At the hybrid DFT (HSE06) level, the Ba_La defect in Ni2LaO4 (#15) (1/4 substitution) shows a calculated widest gap near the Fermi level of 0.883 eV, a calculated gap between filled and empty levels of 0.883 eV, a net spin moment of the cell of 5 μB and a largest spin moment on one atom of 0.860 μB. At the r2SCAN+SOC level, the V_As^{0} defect (site 3 of 3) in CuPt3Ca2As4 (#115) (supercell size: 30 atoms, reference: pure elements) (remark: doubtful: it includes the strain energy of another functional's geometry) shows a formation energy of 2.5 eV. According to DFT (r2SCAN), the As_P defect (site 5 of 8) in GaIn7P8 (#8) (1/16 substitution) has a substitution energy of 0.0 eV. According to hybrid DFT (HSE06), the Au_Zn defect in stannite-type copper zinc silicon sulfide (1/4 substitution) has a calculated widest gap near the Fermi level of 2.314 eV and a calculated gap between filled and empty levels of 0.000 eV. Experiment gives undoped Cu2ZnSiS4 (α, orthorhombic) a band gap of 3.04 eV. According to hybrid DFT (HSE06), Al4RuTaTi2 (#25) has a density of states within about 0.4 eV of the Fermi level of 0.477 states/eV per atom. At the hybrid DFT (HSE06) level, the Au_Nb^{0} defect in AuNbTi (#129) (24 atoms per supercell) shows a density of states within about 0.4 eV of the Fermi level of 0.583 states/eV per atom. According to DFT (LDA), the C_Ge defect in SnGeSi6 (#38) (1/4 substitution) has a substitution energy of 1.9 eV. At the RS-DDH level, a neutral Ga vacancy in AgGaSe2O8 (C2/m) (48-atom cell) (remark: doubtful: the k-mesh, or the interpolation on it, may be too coarse) shows a calculated gap between filled and empty levels of 0.859 eV. At the r2SCAN+D3(BJ)-ATM level, a neutral O vacancy (next to 4 In) in In3AlO6 (P-6m2) (30-atom cell, from the pure elements) shows a formation energy of 4.0 eV. At the DFT (r2SCAN) level, the (010) face of In2ScYN4 (#11) (t_film = 8.3 Å) shows an ionization energy of 4.0 eV. According to MS-B86bl, the (111) face of SnCu3 (#221) (t_film = 11.0 Å) (remark: doubtful: it includes the strain energy of another functional's geometry) has a surface energy of 0.8 J/m2. According to hybrid DFT (HSE06), the V_Cd^{0} defect (next to 1 Se and 3 Te) in Cd5SSeTe3 (#8) (30 atoms per supercell) (remark: doubtful: the moment doesn't fit the electron count, so bands are partly filled on this k-mesh) has a calculated widest gap near the Fermi level of 0.609 eV, a calculated gap between filled and empty levels of 0.000 eV, a net spin moment of the cell of 1 μB and a largest spin moment on one atom of 0.168 μB. At the MS-PBEl level, the (010) face of Au5Hf (#65) (t_film = 6.0 Å) shows a density of states within about 0.2 eV of the Fermi level of 0.742 states/eV per atom. At the hybrid DFT (HSE06) level, the (110) face of In4IrSc5 (#123) (t_film = 6.7 Å) shows a work function of 3.9 eV. At the SCAN level, a free-standing 2D crystal of InSbSe3 (#36) (2-layer) shows a mean electron effective mass of 0.32 m_e. At the HISS level, Zr2AuB2 (Cmmm) shows a density of states within about 0.4 eV of the Fermi level of 0.355 states/eV per atom.